Calculated properties

| formula | symmetry | case | method | remark | result |
|---|---|---|---|---|---|
| Pu$_2$Zn$_3$Ga | R$\bar{3}$m | - | PBEsol | - | calculated band gap 0.00 eV |
| Ti$_5$NbC$_2$N$_4$ | P3m1 | neutral $\mathrm{V_{Ti}}$ center (site 4 of 5), 48-atom cell | r²SCAN | doubtful: the cells may differ in a second way, such as a distortion that only some of them made, so their differences needn't come from the stated change | largest shift of a host atom 0.124 Å |
| Ca$_3$PdIn$_3$Ge$_2$ | P$\bar{6}$2m | (10$\bar{1}$0) surface plane, 6.3 Å film | PBEsol | - | surface energy 1.04 J/m² |
| AgAuSn | F$\bar{4}$3m | (110) surface plane, 9.0 Å film | mBEEF | - | work function 4.60 eV |